First-principles data

ωB97X-D3(BJ) gives the transition state for formation of Pt(SiCl3)Cl(CO)2 and HCl from PtCl2(CO)2 and SiHCl3 by homogeneous vapor-phase silylation (step 2 of 2 on the singlet surface) a Pt-Cl distance (bond that the reaction breaks) of 2.54 Å, a Pt-Cl Mayer bond order (bond that the reaction breaks) of 0.40, a H-Si distance (bond that the reaction breaks) of 3.53 Å, a H-Si Mayer bond order (bond that the reaction breaks) of 0.00, a Pt-Si distance (bond that the reaction forms) of 2.32 Å and a Pt-Si Mayer bond order (bond that the reaction forms) of 0.86.
ωB97X-D3(BJ) gives the product-side complex of the vapor-phase ligand exchange PtCl2(CO)2 + Al(N(CH3)2)3 → Pt(N(CH3)2)Cl(CO)2 + Al(N(CH3)2)2Cl (spin multiplicity 1) a Pt-Cl distance (bond that the reaction breaks) of 3.98 Å, a Pt-Cl Mayer bond order (bond that the reaction breaks) of 0.00, a Al-N distance (bond that the reaction breaks) of 4.14 Å, a Al-N Mayer bond order (bond that the reaction breaks) of 0.00, a Pt-N distance (bond that the reaction forms) of 2.01 Å and a Pt-N Mayer bond order (bond that the reaction forms) of 0.70.
ωB97X-D3(BJ) predicts that the gas-phase formation of PtClF5 and HF from PtF6 and HCl by protonolysis has a Pt-Cl distance (new bond in the first product) of 2.23 Å, a Pt-Cl Mayer bond order (new bond in the first product) of 0.96, a Hirshfeld charge on the Pt in the first product of 0.91 e, a H-F distance (new bond in the second product) of 0.93 Å and a H-F Mayer bond order (new bond in the second product) of 0.97.